* bare (111)-oriented iridium surface, surface Ir atom (bonded to 9 Ir, and to Mo of the adsorbate; 0.1 Å above the adsorbate-free surface's top heavy atom; one of 2 alike) beside the adsorbed product of the step MoO2Cl* → MoO2* + Cl* (earlier: MoO2Cl2 dissociates at its bond to Cl), adsorbate coverage of 0.98 per nm²: PBEsol ΔSCF on r²SCAN+rVV10 geometries (remark: its lab check passed, but had no case like this; the product may have lower forms) Ir 4f7/2 core-electron binding energy (CEBE) from EF on a scale anchored to one measured line 60.52 eV, Ir 4f7/2 binding energy shift relative to the substrate peak -0.29 eV